First-principles data

crystal; symmetry; system; theory; result
KNa2SbSe3; P2_13; (100) face; r2SCAN+rVV10; surface energy 0.33 J/m2
Cs2AuSi; I-42m; -; r2SCAN; magnetic moment 0.00 μB/atom
Zn4O(AsO4)2; P2_1/c; -; the study of doping limits (r2SCAN, against HSE06's band edges); CBM energy minus n-type Fermi-level pinning energy 0.21 eV
Ti4Fe3Co; R-3m; -; r2SCAN; "largest atomic magnetic moment 1.27 Bohr magnetons; μ0M 0.13 T; modulus of the electron spin polarization P(EF) 57 %"